Calculated properties

| crystal | symmetry | theory | formation energy [eV per atom] |
|---|---|---|---|
| orthorhombic Rh2Sn3Y3 | Cmcm | r²SCAN | -0.92 |
| trigonal Br6KRbTh | P-31c | r2SCAN+rVV10 | -1.97 |
| C20H26MnN4O12S2 | P-1 | r2SCAN+rVV10 | -0.50 |
| orthorhombic K3CmO3 | Imma | r²SCAN | -2.06 |